| Compound | System | Functional | Remark | Result |
|---|---|---|---|---|
| hydrogenated amorphous silicon carbonitride (SiCN:H) with 21% H (modelled as Si46N32C26H28) | reaction Si-H + HF → Si-F + H2 of one molecule with one Si-H bond, at one 1.49 Å bond picked as typical, with the attacked Si bonded to H at 1.49, N at 1.80, C at 1.88 and C at 1.96 Å, and the leaving H to 1 Si, at the transition state | r2SCAN+rVV10 | the glass is a bond-switching model | imaginary frequency (rest of the glass fixed) 624 cm⁻¹; Si–H distance for the scissile bond (attacked to departing atom) 1.70 Å; r(Si_attacked–F_molecule) 2.23 Å; distance between the F of the molecule and the transferred H 1.25 Å; leaving-H to transferred-H distance 0.90 Å |
| amorphous SiO2 with one OH group to six Si (modelled as Si36O75H6) | reaction Si-O + HCl → Si-Cl + H-O of one molecule with one Si-O bond, at one 1.61 Å bond picked for a low product, with the attacked Si bonded to 4 O, and the leaving O to 2 Si at an angle of 141° to the bond, at the transition state | r2SCAN+rVV10 | the glass is a bond-switching model | imaginary frequency (rest of the glass fixed) 57 cm⁻¹; Si–O distance for the scissile bond (attacked to departing atom) 1.80 Å; r(Si_attacked–Cl_molecule) 2.52 Å; distance between the Cl of the molecule and the transferred H 1.79 Å; O(leaving)–H(transferred) distance 1.06 Å |
| densified amorphous SiO2 | reaction Si-O + HF → Si-F + H-O of one molecule with one Si-O bond, at one 1.64 Å bond picked for a low product, with the attacked Si bonded to 4 O, and the leaving O to 2 Si at an angle of 123° to the bond, at the transition state | r2SCAN+rVV10 | the glass is a bond-switching model; a higher saddle may lie on the way | imaginary frequency (rest of the glass fixed) 588 cm⁻¹; Si–O distance for the scissile bond (attacked to departing atom) 1.78 Å; r(Si_attacked–F_molecule) 1.89 Å; distance between the F of the molecule and the transferred H 1.19 Å; O(leaving)–H(transferred) distance 1.18 Å |
| amorphous SiC:H with a hydrogen content of 42 at.% (simulation cell Si₄₀C₄₄H₆₀) | reaction Si-H + HCl → Si-Cl + H2 of one molecule with one Si-H bond, at one 1.48 Å bond picked as typical, with the attacked Si bonded to H at 1.48, C at 1.85, C at 1.87 and C at 1.89 Å, and the leaving H to 1 Si, at the transition state | r2SCAN+rVV10 | the glass is a bond-switching model | imaginary frequency (rest of the glass fixed) 358 cm⁻¹; Si–H distance for the scissile bond (attacked to departing atom) 1.75 Å; r(Si_attacked–Cl_molecule) 2.90 Å; distance between the Cl of the molecule and the transferred H 1.82 Å; leaving-H to transferred-H distance 0.82 Å |
| Si₂₈B₆P₄O₇₅ glass (a borophosphosilicate with Si, B and P in the atomic proportions 14:3:2) | reaction P-O + NH3 → P-NH2 + H-O of one molecule with one P-O bond, at one 1.58 Å bond picked for a low transition state and for a low product, with the attacked P bonded to 4 O, and the leaving O to 1 P and 1 Si at an angle of 122° to the bond, at the transition state | r2SCAN+rVV10 | the glass is a bond-switching model | imaginary frequency (rest of the glass fixed) 184 cm⁻¹; P–O distance for the scissile bond (attacked to departing atom) 2.27 Å; r(P_attacked–N_molecule) 1.79 Å; distance between the N of the molecule and the transferred H 1.06 Å; O(leaving)–H(transferred) distance 1.62 Å |
| fluorine-doped silicate glass (SiOF) with 7 at% F (Si₃₆F₈O₆₈ supercell) | reaction Si-F + H2O → Si-OH + HF of one molecule with one Si-F bond, at one 1.59 Å bond picked for a low transition state, with the attacked Si bonded to 1 F and 3 O, and the leaving F to 1 Si, at the transition state | r2SCAN+rVV10 | the glass is a bond-switching model | imaginary frequency (rest of the glass fixed) 373 cm⁻¹; Si–F distance for the scissile bond (attacked to departing atom) 2.14 Å; r(Si_attacked–O_molecule) 1.71 Å; distance between the O of the molecule and the transferred H 1.06 Å; F(leaving)–H(transferred) distance 1.36 Å |
| OSG (SiCOH) with a Si-CH₂-Si to Si-O-Si ratio of 1:3 (Si₃₂C₁₆O₄₈H₃₂ cell) | reaction Si-O + H2 → Si-H + H-O of one molecule with one Si-O bond, at the TS for a typical Si–O bond with length 1.62 Å and Si–O–Si angle 138°, attacked Si having 3 O and 1 C neighbors, leaving O having 2 Si | r2SCAN+rVV10 | the glass is a bond-switching model | imaginary frequency (rest of the glass fixed) 1012 cm⁻¹; Si–O distance for the scissile bond (attacked to departing atom) 1.82 Å; d(Si–H) between the attacked atom and the attacking atom from the molecule 1.66 Å; distance between the molecule's attacking and transferred hydrogen atoms 1.15 Å; O(leaving)–H(transferred) distance 1.12 Å |
| GeO₂ in the amorphous state | reaction Ge-O + H2 → Ge-H + H-O of one molecule with one Ge-O bond, at the saddle point for breaking a typical 1.75 Å bond between the Ge under attack (4 O neighbors) and the leaving O (2 Ge neighbors, bond angle 132°) | r2SCAN+rVV10 | a learned potential made the glass; reducing the cations instead may be far more favourable | imaginary frequency (rest of the glass fixed) 1247 cm⁻¹; Ge–O distance for the scissile bond (attacked to departing atom) 1.90 Å; d(Ge–H) between the attacked atom and the attacking atom from the molecule 1.82 Å; distance between the molecule's attacking and transferred hydrogen atoms 1.01 Å; O(leaving)–H(transferred) distance 1.24 Å |
| Hf₂Si₂O₅N₂ in the amorphous state | reaction Hf-O + H2O → Hf-OH + H-O of one molecule with one Hf-O bond, TS, one site selected for low ETS: d(Hf–O) = 2.21 Å, CN(attacked Hf) = 6 O, CN(leaving O) = 3 Hf, angles to the bond 99° and 137° | r2SCAN+rVV10 | a learned potential made the glass; other bonds change too; the attacked bond doesn't fully break | imaginary frequency (rest of the glass fixed) 1081 cm⁻¹; Hf–O distance for the scissile bond (attacked to departing atom) 2.38 Å; r(Hf_attacked–O_molecule) 2.27 Å; distance between the O of the molecule and the transferred H 1.23 Å; O(leaving)–H(transferred) distance 1.29 Å |